Calculated properties

Crystal; Space group; Method; Remark; Energy of formation [eV/atom]
Ag₂IrHf; P4/mmm, tetragonal; HSE06; doubtful: it includes the strain energy of another functional's geometry; -0.17
Pb₂Mg₂SSe₃; P3m1, trigonal; PBEsol; -; -0.74
SnCaF₆; Fm-3m, cubic; vdW-DF-cx; -; -3.05
Pt₂HfS₃Se₃; P3m1, trigonal; optB86b-vdW; -; -0.75
Sn₃Ge₂Si₃; P3m1, trigonal; OFR2; -; 0.17
Ag2CuAuGa8; I4/mmm; vdW-DF-cx; -; -0.06
W₂Se₃Te; P-6m2, hexagonal; PET-OMAD-S+D3(BJ) (machine-learned potential); -; -0.42
Cs2Na2OI2; I4/mmm; r2SCAN; -; -1.52
GaZnCoAg; F-43m, cubic; PBEsol; -; 0.01
SrBaRb₂Sb₂; P-4m2, tetragonal; LDA; -; -0.71
ZnCdMgO₃; P3m1, trigonal; r2SCAN-L; -; -1.81
CuBaGe₃; I4mm, tetragonal; r2SCAN; -; -0.37
PbSnCo; Ima2, orthorhombic; SCAN+rVV10; -; 0.23
Cu₂Ge₄SbAs₅; Cm, monoclinic; HSE06; -; -0.03
AlIn₄CuSe₈; P-42m, tetragonal; MS2; doubtful: it includes the strain energy of another functional's geometry; -0.57
PbSn₂Te₃; P6₃22, hexagonal; LAK; -; -0.22
Cu₄PtCoSc₆; C2/m, monoclinic; r2SCAN; -; -0.46
Pd₆GeSi₂; P-62m, hexagonal; rVV10; -; -0.53
GaSiCN; P3m1, trigonal; PBEsol; -; -0.49
Sc₂Cu₂SO₃; Cm, monoclinic; SevenNet-0 (machine-learned potential); -; -2.06
In₃PAsSb; P3m1, trigonal; optPBE-vdW; -; -0.14
ZnRbSb; P6₃/mmc, hexagonal; PBEsol; -; -0.36
CuNiSr₂P₂; P-6m2, hexagonal; r2SCAN; -; -0.95
Mg₅STe₄; R3m, rhombohedral; HSE06; -; -1.11